TaCa2Na3O6 (#12) by r²SCAN → cohesive energy with SOC 5.43 eV per atom
TaRbB2O6 (#31) by r²SCAN → cohesive energy with SOC 6.55 eV per atom
WRb2F8 (#44) by r²SCAN → cohesive energy with SOC 4.48 eV per atom
IrZnMg2O6 (#146) by r²SCAN → cohesive energy with SOC 4.63 eV per atom
CaPtV2O8 (P-3m1) by r²SCAN → cohesive energy with SOC 5.47 eV per atom
TaTi2La3O11 (#26) by r²SCAN → cohesive energy with SOC 7.10 eV per atom
OsPtRbO6 (#74) by r²SCAN → cohesive energy with SOC 4.52 eV per atom
iridium(III) sulfate (#148) by r²SCAN → cohesive energy with SOC 4.38 eV per atom
C13H14ClN3O3Pt (#2) by r2SCAN+rVV10 → cohesive energy with SOC 4.87 eV per atom
WHfNa2O6 (#148) by r²SCAN → cohesive energy with SOC 6.02 eV per atom
Pt3NiO8 (#166) by r2SCAN+rVV10 → cohesive energy with SOC 4.37 eV per atom
calcium metatantalate (#225) by r²SCAN → cohesive energy with SOC 6.96 eV per atom
Os2K4O9 (#5) by r²SCAN → cohesive energy with SOC 4.50 eV per atom
PtCo2Rb2S4 (#69) by r²SCAN → cohesive energy with SOC 3.87 eV per atom
WV3S6 (#182) by r²SCAN → cohesive energy with SOC 4.85 eV per atom
RbTaN2 (I-42d) by r²SCAN → cohesive energy with SOC 5.56 eV per atom
Ta2K2O3F6 (#62) by r²SCAN → cohesive energy with SOC 5.71 eV per atom
PtN2S2 (#12) by r2SCAN+rVV10 → cohesive energy with SOC 4.52 eV per atom
hafnium(IV) oxide (#31) by r²SCAN → cohesive energy with SOC 7.66 eV per atom [measured: HfO2 (phase not stated): cohesive energy = 7.815 eV per atom (heats of formation)]
HfZnF6 (#148) by r²SCAN → cohesive energy with SOC 5.10 eV per atom
C3H13Cl2N3OPt (#2) by r2SCAN+rVV10 → cohesive energy with SOC 3.87 eV per atom
OsLiRbCl6 (#149) by r2SCAN+rVV10 → cohesive energy with SOC 3.41 eV per atom
PtCaO3 (#62) by r²SCAN → cohesive energy with SOC 4.91 eV per atom
C6H18Cl2N6Pt (#14) by r2SCAN+rVV10 → cohesive energy with SOC 4.06 eV per atom